Calculated properties

Al3Ti10Sb3 (space group P-62m)
functional: DFT (r2SCAN)
Ti–Ti nearest-neighbor distance: 2.55 Å
shortest Ti–Al distance: 2.69 Å
shortest Ti–Sb distance: 2.74 Å

AlNb4C2As (space group P-6m2)
functional: DFT (r2SCAN)
shortest Nb–C distance: 2.19 Å
shortest Nb–As distance: 2.65 Å
shortest Nb–Al distance: 2.87 Å

sigma-phase AlNb2
functional: DFT (r2SCAN)
Nb–Nb nearest-neighbor distance: 2.55 Å
Al–Al nearest-neighbor distance: 2.69 Å

SrCsP (space group P4/nmm)
functional: r2SCAN+rVV10
shortest Sr–P distance: 3.05 Å
shortest Cs–P distance: 3.51 Å

In11Cu9Se20 (space group I-4)
functional: r2SCAN+rVV10
shortest Cu–Se distance: 2.41 Å
shortest In–Se distance: 2.60 Å

TbKFr2I6 (space group Fm-3m)
functional: r2SCAN+rVV10
shortest Tb–I distance: 3.00 Å
shortest K–I distance: 3.27 Å
shortest Fr–I distance: 4.44 Å

La2RhPtP2 (space group P-6m2)
functional: DFT (r2SCAN)
shortest Pt–P distance: 2.41 Å
shortest Rh–P distance: 2.41 Å
shortest La–Rh distance: 3.15 Å

Zn2Ga2Sn (space group I4/mmm)
functional: DFT (r2SCAN)
Ga–Ga nearest-neighbor distance: 2.50 Å
shortest Zn–Ga distance: 2.60 Å
shortest Ga–Sn distance: 3.13 Å

Hf2ScYN4 (space group Imma)
functional: DFT (r2SCAN)
shortest Hf–N distance: 2.23 Å
shortest Sc–N distance: 2.33 Å
shortest Y–N distance: 2.37 Å

PaAlCaO5 (space group C2/c)
functional: DFT (r2SCAN)
shortest Al–O distance: 1.77 Å
shortest Pa–O distance: 2.16 Å
shortest Ca–O distance: 2.29 Å

RaCuCmO2(BO3) (space group P4bm)
functional: DFT (r2SCAN)
shortest B–O distance: 1.38 Å
shortest Cu–O distance: 1.94 Å
minimum Cm–O interatomic distance: 2.47 Å
shortest Ra–O distance: 2.82 Å

HfSr2S4 (space group P21/m)
functional: r2SCAN+rVV10
shortest Hf–S distance: 2.36 Å
shortest Sr–S distance: 2.95 Å

Pu2CrTl3Se6 (space group C2/m)
functional: r2SCAN+rVV10
shortest Cr–Se distance: 2.61 Å
shortest Pu–Se distance: 2.89 Å
shortest Tl–Se distance: 3.23 Å

CrW2Ta (space group F-43m)
functional: DFT (r2SCAN)
shortest Ta–Cr distance: 2.71 Å
shortest Ta–W distance: 2.71 Å
W–W nearest-neighbor distance: 2.71 Å

Fe2NiIr (space group I4/mmm)
functional: DFT (r2SCAN)
shortest Fe–Ir distance: 2.56 Å
shortest Fe–Ni distance: 2.56 Å

CuNi4Y (space group P-6m2)
functional: DFT (r2SCAN)
Ni–Ni nearest-neighbor distance: 2.41 Å
shortest Ni–Cu distance: 2.42 Å
shortest Y–Cu distance: 2.81 Å